Simulation summary

Crystal, Case, Method, Remark, 0 K thermochemical limit for the reaction [eV]
gas-phase dissociative electron attachment e⁻ + Zn(OH)(iPr-amd) → Zn(OH)⁻ + iPr-amd, "iPr-amd: N,N'-diisopropylacetamidinato", PBE0-D3(BJ)//ωB97X-D3(BJ), not checked against measurements, 2.13
gas-phase dissociative electron attachment e⁻ + Co(MeCp)(CO) → Co(CO)⁻ + MeCp, -, r2SCAN-D4//ωB97X-D3(BJ), not checked against measurements, 2.79
formation of the GeH⁺/NH2⁻ ion pair in electron collisions with free GeH(NH2) molecules, -, ωB97M-V//ωB97X-D3(BJ), not checked against measurements, 10.75
gas-phase dissociative ionization e⁻ + AuMe(CNMe) → Au(CNMe)⁺ + CH3 + 2 e⁻, CNMe: methyl isocyanide, PBE0-D3(BJ)//ωB97X-D3(BJ), not checked against measurements, 9.78
fragmentation of gaseous Al(SiH3) into Al⁻ and SiH3 upon electron attachment, -, B2GP-PLYP-D3(BJ)//ωB97X-D3(BJ), not checked against measurements, 2.08
dissociative electron attachment to gas-phase TiHCl2 yielding TiHCl⁻ + Cl, -, r2SCAN-D4//ωB97X-D3(BJ), not checked against measurements; a ground state's spin is unsure, 3.72
dissociative electron attachment to gas-phase CuCl(NH3) yielding Cl⁻ and Cu(NH3), -, r2SCAN-D4//ωB97X-D3(BJ), not checked against measurements, 1.44
gas-phase electron-impact dissociative ionization e + AsHF → AsH⁺ + F + 2e, -, ωB97M-V//ωB97X-D3(BJ), not checked against measurements, 13.67
fragmentation of an isolated SnCl3(NSi2H6) molecule into SnCl3⁻ and NSi2H6 upon electron attachment, -, r2SCAN-D4//ωB97X-D3(BJ), not checked against measurements, -0.99
the gas-phase ion-pair formation e⁻ + BCl(OMe) → B(OMe)⁺ + Cl⁻ + e⁻, -, B2GP-PLYP-D3(BJ)//ωB97X-D3(BJ), not checked against measurements, 8.48
gas-phase ion-pair formation e⁻ + SbEt2 → SbEt⁻ + C2H5⁺ + e⁻, -, r2SCAN-D4//ωB97X-D3(BJ), not checked against measurements, 9.19
"dissociative electron ionisation of an isolated Fe(CO)2(NO) molecule into Fe(CO)(NO)⁺, neutral CO and 2 outgoing electrons", -, r2SCAN-D4//ωB97X-D3(BJ), not checked against measurements; a ground state's spin is unsure, 9.31